{"formula": "sodium bismuth sulfide", "sg": "I4_1/amd, no. 141", "case": "under uniaxial strain of +0.5% in the [110] direction", "xc": "DFT-r2SCAN", "volume [Å³ per atom]": 23.3}
{"formula": "Fe3Pd3Pt2", "sg": "Pmmm, no. 47", "xc": "DFT-PBEsol", "volume [Å³ per atom]": 13.7}
{"formula": "ordered GeSe0.5S1.5", "sg": "Pmc2_1, no. 26", "xc": "DFT-HSE06", "remark": "doubtful: it includes the strain energy of another functional's geometry", "energy of formation [eV per atom]": 0.06}
{"formula": "HgCu5", "sg": "P-62m, no. 189", "xc": "DFT-r2SCAN", "energy of formation [eV per atom]": 0.10}
{"formula": "molybdenum mononitride", "sg": "Pnma, no. 62", "case": "under uniaxial strain of -0.8% in the [001] direction", "xc": "AM05", "density of states within about 0.2 eV of the Fermi level [states/eV per atom]": 0.398}
{"formula": "GaB3NPAs2", "sg": "Cm, no. 8", "xc": "PBEsol0", "calculated band gap [eV]": 1.76}
{"formula": "Co3P4", "sg": "Immm, no. 71", "xc": "TASK", "density of states within about 0.2 eV of the Fermi level [states/eV per atom]": 0.590}
{"formula": "Mg2ZnCdO4", "sg": "P1", "case": "Cm order", "xc": "DFT-r2SCAN", "volume [Å³ per atom]": 10.4}
{"formula": "PdCo2Ni2Si10", "sg": "R3m", "case": "at 3 GPa", "xc": "DFT-HSE06", "density of states within about 0.4 eV of the Fermi level [states/eV per atom]": 0.154}
{"formula": "TiSn2O6", "sg": "P-31m, no. 162", "xc": "GW (G₀W₀@HSE06)", "calculated smallest direct gap [eV]": 4.658}
{"formula": "LiFeN", "sg": "Pmn21", "xc": "DFT-r2SCAN", "calculated band gap [eV]": 0.00}
{"formula": "Pt2Pd3", "sg": "I4/mmm, no. 139", "xc": "DFT-PBEsol", "elastic constant C33 [GPa]": 288.9, "elastic constant C44 [GPa]": 82.31, "Poisson's ratio (Hill average)": 0.377, "longitudinal speed of sound in a polycrystal [km/s]": 4.498, "transverse speed of sound in a polycrystal [km/s]": 2.000, "elastic Debye temperature [K]": 274.3}
{"formula": "PdGa6", "sg": "P4/mmm, no. 123", "xc": "DFT-PBEsol", "energy of formation [eV per atom]": -0.14}
{"formula": "KGdSSe", "sg": "R3m, no. 160", "xc": "MACE-MPA-0 (machine-learned potential)", "remark": "without LO-TO splitting", "top optical phonon [cm⁻¹]": 221}
{"formula": "Sc3S4", "sg": "I-43d", "xc": "DFT-HSE06", "calculated band gap [eV]": 0.00}
{"formula": "Ta3VCo2", "sg": "Fmm2, no. 42", "case": "under uniaxial strain of +1.5% in the [001] direction", "xc": "r²SCAN+SOC", "density of states within about 0.2 eV of the Fermi level [states/eV per atom]": 0.892}
{"formula": "C4H16Cl6N2Pt", "sg": "Immm, no. 71", "xc": "r²SCAN+D3(BJ)", "remark": "doubtful", "mean electron mass [electron masses]": 1.71}
{"formula": "Ca2LaYIn4Si4", "sg": "C2/m", "xc": "MACE-MPA-0 (machine-learned potential)", "lowest optical phonon at the zone centre (negative if imaginary) [cm⁻¹]": 17.47}
{"formula": "Hf2Mn3Fe", "sg": "R-3m, no. 166", "xc": "BEEF-vdW", "spin polarisation near the Fermi level [%]": 16.90, "largest spin moment on one atom [μB]": 1.597}
{"formula": "Co3Pd", "sg": "Pmmn, no. 59", "case": "at the lattice parameters of Co3Ni", "xc": "DFT-r2SCAN", "net moment [μB per atom]": 1.42}
{"formula": "C2H8IN", "sg": "C2/m, no. 12", "case": "pressurized to 1.5 GPa", "xc": "r²SCAN+D3(BJ)", "remark": "doubtful", "hole mass (harmonic mean over directions) [m_e]": 1.587}
{"formula": "Ta2WGe2", "sg": "P4/mbm, no. 127", "case": "under biaxial strain of +1.5% in the (001) plane", "xc": "PET-OMAD-S (machine-learned potential)", "energy relative to the unstrained cell [meV/atom]": 5.994, "mean in-plane stress, positive in tension [GPa]": 3.961}
{"formula": "Ag2MgS2", "sg": "P2_1/c, no. 14", "xc": "vdW-DF", "calculated smallest direct gap [eV]": 0.198}
{"formula": "CaLa2SnO6", "sg": "R-3, no. 148", "xc": "SCAN", "energy of formation [eV per atom]": -3.18}